First-principles data

formula	space group	method	result
Mg2(OH)3Cl	Pnma	r²SCAN	me* 0.44 m₀
Li4ScNp3S8	R-3m	r²SCAN	magnetic moment per atom 0.75 μB per atom